Q: What does DFT-r2SCAN give for Ba₂F₂₄Ga₄Mg₇Rb₂ in Fd3̄m?
A: The formation enthalpy is -3.35 eV atom⁻¹.

Q: What does r2SCAN+rVV10 give for BeC₂N₄Sr in Pnma?
A: The formation enthalpy is -0.79 eV atom⁻¹.

Task: estimate the DFT-r2SCAN result for Li2PtAl in F-43m.
Answer: formation enthalpy -0.73 eV atom⁻¹

Q: What does DFT-r2SCAN give for GaO₂Pd in P6₃/mmc?
A: The formation enthalpy is -1.43 eV atom⁻¹.

Q: What does DFT-PBEsol give for B₆SZr₄ in P6₃/mmc?
A: The formation enthalpy is -1.20 eV atom⁻¹.

Task: estimate the r2SCAN+rVV10 result for BF₇S in Pnma.
Answer: formation enthalpy -2.39 eV atom⁻¹
As measured, BF7S (phase not stated) has a formation enthalpy of -2025 kJ/mol (298 K).

Task: estimate the DFT-r2SCAN result for P₂SnTeZn₂ in I4̄m2.
Answer: formation enthalpy -0.35 eV atom⁻¹

Task: estimate the rev-vdW-DF2 result for B₂OS₂ in P6₃/mmc.
Answer: formation enthalpy -1.11 eV atom⁻¹

Task: estimate the DFT-r2SCAN result for O₆SnTeZn in P4₂nm.
Answer: formation enthalpy -1.50 eV atom⁻¹

Q: What does r2SCAN+rVV10 give for PRhS in P2₁3?
A: The formation enthalpy is -0.87 eV atom⁻¹.

Task: estimate the DFT-r2SCAN result for AlAsBeCaSi in P3m1.
Answer: formation enthalpy -0.51 eV atom⁻¹

Q: What does DFT-r2SCAN give for Li5AgB6C6 in R-3m?
A: The formation enthalpy is -0.33 eV atom⁻¹.

Q: What does DFT-r2SCAN give for SrCa2LaIr in C2/m?
A: The formation enthalpy is -0.32 eV atom⁻¹.

Task: estimate the r2SCAN+rVV10 result for CuAu-type In₀.₅Ga₀.₅P.
Answer: formation enthalpy -0.41 eV atom⁻¹

Task: estimate the DFT-HSE06 result for ZnGaAlGeN4 in Pc.
Answer: formation enthalpy -0.65 eV atom⁻¹

Task: estimate the DFT-r2SCAN result for LuNiSi in Pnma.
Answer: formation enthalpy -0.87 eV atom⁻¹

Q: What does r2SCAN+U give for Fe3O4 in Imma?
A: The formation enthalpy is -1.65 eV atom⁻¹.
Experiment gives Fe3O4 (magnetite, α, Fd-3m) a formation enthalpy of -1.6559 eV/atom (298 K).

Task: estimate the r2SCAN+rVV10 result for BiKMg₂Se in P2₁/c.
Answer: formation enthalpy -0.93 eV atom⁻¹

Task: estimate the DFT-r2SCAN result for BrFSn in Pnma.
Answer: formation enthalpy -1.62 eV atom⁻¹

Q: What does DFT-r2SCAN give for Ba₁₆Ga₇Nb₈O₄₈Sc in Fm3̄m?
A: The formation enthalpy is -3.00 eV atom⁻¹.

Q: What does revTPSS give for TaW3Cu in P4/nmm?
A: The formation enthalpy is 0.02 eV atom⁻¹.

Task: estimate the DFT-r2SCAN result for cubic CdO₂.
Answer: formation enthalpy -0.67 eV atom⁻¹

Task: estimate the DFT-r2SCAN result for AuIrRa₆ in R3.
Answer: formation enthalpy -0.29 eV atom⁻¹

Task: estimate the DFT-HSE06 result for norbergite-type Al₃BO₆.
Answer: formation enthalpy -3.00 eV atom⁻¹

Q: What does rev-vdW-DF2 give for SiTeZr in P4/nmm?
A: The formation enthalpy is -0.83 eV atom⁻¹.

Q: What does DFT-r2SCAN give for ordered Hf₀.₅Ti₀.₅V₂ in R3m?
A: The formation enthalpy is 0.07 eV atom⁻¹.

Task: estimate the r2SCAN+rVV10 result for Nb3Ag in Pm-3n.
Answer: formation enthalpy 0.19 eV atom⁻¹

Task: estimate the r2SCAN+rVV10 result for CsI₈In₄La in P1.
Answer: formation enthalpy -1.03 eV atom⁻¹

Q: What does DFT-HSE06 give for B3 OZn?
A: The formation enthalpy is -1.53 eV atom⁻¹.
Measurements on OZn (wurtzite, P63mc) find a formation enthalpy of -350 kJ/mol, or -1.81 eV/atom (300 K).

Task: estimate the DFT-r2SCAN result for Co₄MnSnZnZr in P4/mmm.
Answer: formation enthalpy -0.12 eV atom⁻¹

Task: estimate the r2SCAN+rVV10 result for BH₄Na in P4₂/nmc.
Answer: formation enthalpy -0.39 eV atom⁻¹
Measurements on BH4Na (Fm-3m) find a formation enthalpy of -188.6 kJ/mol (298 K).

Task: estimate the DFT-r2SCAN result for AgAlZn₂ in P6̄m2.
Answer: formation enthalpy 0.01 eV atom⁻¹